Calculated properties

r2SCAN-D4/SMD//B3LYP-D4 predicts that Si–Ge bond cleavage in SiH2(OH)-Ge(SiH3)3 (a cluster model of SiGe) by HF in aqueous solution (3 further explicit waters, etchant at 1 mol/L, an alternative to the lowest path found, associative path) (remark: this method missed its lab check; the vibrations don't confirm a saddle; ωB97M-V's barriers for Ge and SiGe are far above those from measured etch rates) has an activation free energy at 25 °C (largest rise from the reactants or any earlier minimum) of 49.5 kJ mol⁻¹. ωB97M-V/SMD//B3LYP-D4 gives the aqueous cleavage of the Hf-O bond of Hf(OH)3-OTi(OH)3 (a cluster model of doped or mixed HfO2) by HF2⁻ (3 further explicit waters, etchant at 1 mol/L, a path on which the metal first binds the new group) (remark: this method missed its lab check; another path, with a much lower barrier, may be taken instead; the metal has fewer neighbors than in many solids, so may react far more easily than its film; the metal may hold too few waters; ωB97M-V's barriers on metals are below measured ones; forms with a further bridge, which can be much lower, were left out) an activation free energy at 25 °C (largest rise from the reactants or any earlier minimum) of 69.2 kJ mol⁻¹ and a log10 of the pseudo-first-order Eyring rate constant per bond in s⁻¹ at 25 °C and 1 mol/L etchant of 0.7. PBE0-D3(BJ)/SMD//B3LYP-D4 predicts that the aqueous cleavage of the Si-C bond of SiF3-CH3 (a cluster model of a low-k organosilicate) by HF2⁻ (1 further explicit water, etchant at 1 mol/L, associative path) (remark: this method missed its lab check; B3LYP-D4 and ωB97M-V disagree, so the saddle may be misplaced; with so few waters the separated reactants lie too high, so the etchant seems too reactive) has an activation free energy at 25 °C (largest rise from the reactants or any earlier minimum) of 131.1 kJ mol⁻¹ and a log10 of the pseudo-first-order Eyring rate constant per bond in s⁻¹ at 25 °C and 1 mol/L etchant of -10.2. ωB97M-V/C-PCM//B3LYP-D4 gives the aqueous cleavage of the B-O bond of B(OH)2-OPO(OH)2 (a cluster model of borophosphosilicate glass) by HF (3 further explicit waters, etchant at 1 mol/L, associative path) (remark: this method missed its lab check) an activation free energy at 25 °C (largest rise from the reactants or any earlier minimum) of 38.9 kJ mol⁻¹ and a log10 of the pseudo-first-order Eyring rate constant per bond in s⁻¹ at 25 °C and 1 mol/L etchant of 6.0. PBE0-D3(BJ)/SMD//B3LYP-D4 predicts that aqueous Si–C hydrolysis by H2O in SiC or SiCO modeled as a Si(CH2SiH3)2F-CH2SiH3 cluster (3 further explicit waters, in pure water, an alternative to the lowest path found, associative path) (remark: this method missed its lab check) has an activation free energy at 25 °C (largest rise from the reactants or any earlier minimum) of 179.9 kJ mol⁻¹. DLPNO-CCSD(T)/CBS//B3LYP-D4 plus ωB97M-V/SMD solvation gives the aqueous reaction Si(NH2)2(OH)-N(SiH3)2 + OH⁻ (Si–N scission, SiN_x cluster model) (3 further explicit waters, etchant at 1 mol/L, associative path) (remark: this method missed its lab check; ωB97M-V's Si-N barriers are far below those from measured etch rates) an activation free energy at 25 °C (largest rise from the reactants or any earlier minimum) of 64.5 kJ mol⁻¹ and a log10 of the pseudo-first-order Eyring rate constant per bond in s⁻¹ at 25 °C and 1 mol/L etchant of 1.5. r2SCAN-D4/SMD//B3LYP-D4 gives the aqueous cleavage of the Hf-O bond of Hf(OH)3-OY(OH)2(H2O) (a cluster model of doped or mixed HfO2) by HCl (3 further explicit waters, etchant at 1 mol/L, its parts already together, a path on which the metal first binds the new group) (remark: this method missed its lab check; the metal has fewer neighbors than in many solids, so may react far more easily than its film; the metal may hold too few waters; ωB97M-V's barriers on metals are below measured ones; forms with a further bridge, which can be much lower, were left out) an activation free energy at 25 °C (largest rise from the reactants or any earlier minimum) of 67.2 kJ mol⁻¹ and a log₁₀(k_TST/s⁻¹) per bond (25 °C, [preassociated etchant] = 1 M) of 1.0. ωB97M-V/SMD//B3LYP-D4 gives the HF-induced splitting of the Si–N bond in a water-solvated silicon nitride cluster (Si(OH)3-NHSiF3) (3 further explicit waters, etchant at 1 mol/L, an alternative to the lowest path found, associative path) (remark: this method missed its lab check; ωB97M-V's Si-N barriers are far below those from measured etch rates) an activation free energy at 25 °C (largest rise from the reactants or any earlier minimum) of 57.2 kJ mol⁻¹. ωB97M-V/SMD//B3LYP-D4 predicts that the aqueous cleavage of the Sn-O bond of Sn(OH)3-OGa(OH)2(H2O) (a cluster model of an oxide of In, Ga, Zn or Sn, such as IGZO or ITO) by oxalic acid (3 further explicit waters, etchant at 1 mol/L, a path on which the metal first binds the new group) (remark: this method missed its lab check; the metal has fewer neighbors than in many solids, so may react far more easily than its film; the metal may hold too few waters; ωB97M-V's barriers on metals are below measured ones; forms with a further bridge, which can be much lower, were left out) has an activation free energy at 25 °C (largest rise from the reactants or any earlier minimum) of 56.0 kJ mol⁻¹ and a log10 of the pseudo-first-order Eyring rate constant per bond in s⁻¹ at 25 °C and 1 mol/L etchant of 3.0. r2SCAN-D4/SMD//B3LYP-D4 predicts that the aqueous oxidation of the Si-C bond of SiF3-CH3 (a cluster model of a low-k organosilicate) by H2O2 (3 further explicit waters, etchant at 1 mol/L, multistep oxidation) (remark: this method missed its lab check) has an activation free energy at 25 °C (largest rise from the reactants or any earlier minimum) of 79.5 kJ mol⁻¹ and a log10 of the pseudo-first-order Eyring rate constant per bond in s⁻¹ at 25 °C and 1 mol/L etchant of -1.1. LC-ωPBE-D3(BJ)/SMD//B3LYP-D4 predicts that the aqueous cleavage of the Si-C bond of Si(OH)3-C≡CH (a cluster model of a low-k film, as made or after a plasma) by water (3 further explicit waters, in pure water, an alternative to the lowest path found, associative path) (remark: this method missed its lab check) has an activation free energy at 25 °C (largest rise from the reactants or any earlier minimum) of 113.8 kJ mol⁻¹. ωB97M-V/C-PCM//B3LYP-D4 predicts that the H2SO4-induced splitting of the Si–N bond in a water-solvated silicon nitride cluster (SiF3-N(SiH3)2) (3 further explicit waters, etchant at 1 mol/L, its parts already together, associative path) (remark: this method missed its lab check; ωB97M-V's Si-N barriers are far below those from measured etch rates) has an activation free energy at 25 °C (largest rise from the reactants or any earlier minimum) of 50.7 kJ mol⁻¹ and a log₁₀(k_TST/s⁻¹) per bond (25 °C, [preassociated etchant] = 1 M) of 3.9. LC-ωPBE-D3(BJ)/SMD//B3LYP-D4 gives the aqueous cleavage of the Si-Si bond of SiF-Si under the dimer of a nine-atom cage cut from Si(100) and capped with H (a cluster model of silicon) by water (3 further explicit waters, in pure water, direct path with no adduct) (remark: this method missed its lab check; a structure keeps a stray imaginary mode; the vibrations don't confirm a saddle; a lower path may exist) an activation free energy at 25 °C (largest rise from the reactants or any earlier minimum) of 111.3 kJ mol⁻¹ and a common logarithm of the transition-state theory (TST) rate per bond per second in pure water at 25 °C of -6.7. PBE0-D3(BJ)/SMD//B3LYP-D4 predicts that hydrolysis of the In–N bond in the InN cluster model In(OH)2(H2O)-NHIn(OH)2(H2O) by H2O in aqueous solution (3 further explicit waters, in pure water, hydrolysis) (remark: this method missed its lab check; the metal has fewer neighbors than in many solids, so may react far more easily than its film; the metal may hold too few waters; ωB97M-V's barriers on metals are below measured ones; forms with a further bridge, which can be much lower, were left out) has an activation free energy at 25 °C (largest rise from the reactants or any earlier minimum) of 56.8 kJ mol⁻¹ and a common logarithm of the transition-state theory (TST) rate per bond per second in pure water at 25 °C of 2.8. LC-ωPBE-D3(BJ)/SMD//B3LYP-D4 gives the aqueous reaction Si(NHSiH3)3-NH2 + NH2O⁻ (Si–N scission, SiN_x cluster model) (3 further explicit waters, etchant at 1 mol/L, associative path) (remark: this method missed its lab check; a lower path may exist; ωB97M-V's Si-N barriers are far below those from measured etch rates) an activation free energy at 25 °C (largest rise from the reactants or any earlier minimum) of 70.2 kJ mol⁻¹ and a log10 of the pseudo-first-order Eyring rate constant per bond in s⁻¹ at 25 °C and 1 mol/L etchant of 0.5. r2SCAN-D4/SMD//B3LYP-D4 gives the aqueous Si(SiH3)3–F + H3O⁺ acid hydrolysis reaction (Si–F cleavage, cluster model of Si following a halogen etch) (no further explicit waters, etchant at 1 mol/L, direct path with no adduct) (remark: this method missed its lab check; with so few waters the separated reactants lie too high, so the etchant seems too reactive) an activation free energy at 25 °C (largest rise from the reactants or any earlier minimum) of 185.8 kJ mol⁻¹ and a log10 of the pseudo-first-order Eyring rate constant per bond in s⁻¹ at 25 °C and 1 mol/L etchant of -19.8. LC-ωPBE-D3(BJ)/SMD//B3LYP-D4 gives Si nitride Si-N bond cleavage by F⁻ (Si(NH2)F2-NHSiH3 cluster, water as solvent) (3 further explicit waters, etchant at 1 mol/L, an alternative to the lowest path found, associative path) (remark: this method missed its lab check; ωB97M-V's Si-N barriers are far below those from measured etch rates) an activation free energy at 25 °C (largest rise from the reactants or any earlier minimum) of 62.7 kJ mol⁻¹. r2SCAN-D4/SMD//B3LYP-D4 gives cleavage by HF in water of the Si–N bond of a corner Si(OH)-NH unit in the silicon nitride cage cluster Si4(NH)6 with its remaining corners capped by H (3 further explicit waters, etchant at 1 mol/L, an alternative to the lowest path found, associative path) (remark: this method missed its lab check; ωB97M-V's Si-N barriers are far below those from measured etch rates) an activation free energy at 25 °C (largest rise from the reactants or any earlier minimum) of 46.4 kJ mol⁻¹. LC-ωPBE-D3(BJ)/SMD//B3LYP-D4 gives the aqueous cleavage of the Ge-S bond of GeH2(OH)-SGeH3 (a cluster model of GeS2) by HCl (3 further explicit waters, etchant at 1 mol/L, its parts already together, direct path with no adduct) (remark: this method missed its lab check) an activation free energy at 25 °C (largest rise from the reactants or any earlier minimum) of 60.3 kJ mol⁻¹ and a log₁₀(k_TST/s⁻¹) per bond (25 °C, [preassociated etchant] = 1 M) of 2.2. ωB97M-V/SMD//B3LYP-D4 predicts that the aqueous cleavage of the Si-O bond of Si(OSiH3)3-OH (a cluster model of SiO2) by HF2⁻ with NH4⁺ (3 further explicit waters, etchant at 1 mol/L, its parts already together, associative path) (remark: this method missed its lab check) has an activation free energy at 25 °C (largest rise from the reactants or any earlier minimum) of 49.2 kJ mol⁻¹ and a log₁₀(k_TST/s⁻¹) per bond (25 °C, [preassociated etchant] = 1 M) of 4.2. r2SCAN-D4/SMD//B3LYP-D4 predicts that the oxidation of the Ge–H bond in the SiGe cluster model Ge(SiH3)2F–H by H2O2 in aqueous solution (3 further explicit waters, etchant at 1 mol/L, multistep oxidation) (remark: this method missed its lab check; ωB97M-V's barriers for Ge and SiGe are far above those from measured etch rates) has an activation free energy at 25 °C (largest rise from the reactants or any earlier minimum) of 98.4 kJ mol⁻¹ and a log10 of the pseudo-first-order Eyring rate constant per bond in s⁻¹ at 25 °C and 1 mol/L etchant of -4.5. ωB97M-V/SMD//B3LYP-D4 gives the reaction of H3O⁺(aq) with the SiBN model cluster Si(NH2)3-NHBH2 that hydrolyzes the Si–N bond (3 further explicit waters, etchant at 1 mol/L, associative path) (remark: this method missed its lab check; probably overstates the barrier, as another protonated group would leave first; ωB97M-V's Si-N barriers are far below those from measured etch rates) an activation free energy at 25 °C (largest rise from the reactants or any earlier minimum) of 121.7 kJ mol⁻¹, a log10 of the pseudo-first-order Eyring rate constant per bond in s⁻¹ at 25 °C and 1 mol/L etchant of -8.5 and a dilute-limit log k at 25 °C (k = second-order Eyring rate constant per bond in M⁻¹ s⁻¹) of 9.5. r2SCAN-D4/SMD//B3LYP-D4 predicts that the aqueous cleavage of the Si-O bond of Si(OCH3)2(CH2CH2CH3)-OCH3 by acid hydrolysis with H3O⁺ (3 further explicit waters, etchant at 1 mol/L, associative path) (remark: this method missed its lab check; probably too high, as the hydronium must stay beside the bond) has an activation free energy at 25 °C (largest rise from the reactants or any earlier minimum) of 88.2 kJ mol⁻¹ and a log10 of the pseudo-first-order Eyring rate constant per bond in s⁻¹ at 25 °C and 1 mol/L etchant of -2.7. ωB97M-V/C-PCM//B3LYP-D4 predicts that the aqueous cleavage of the Si-O bond of Si(CH3)3-OSi(OH)3 (a cluster model of a silylated oxide or low-k film) by water (helped by H3PO4) (3 further explicit waters, etchant at 1 mol/L, direct path with no adduct) (remark: this method missed its lab check) has an activation free energy at 25 °C (largest rise from the reactants or any earlier minimum) of 110.0 kJ mol⁻¹ and a log10 of the pseudo-first-order Eyring rate constant per bond in s⁻¹ at 25 °C and 1 mol/L etchant of -6.5.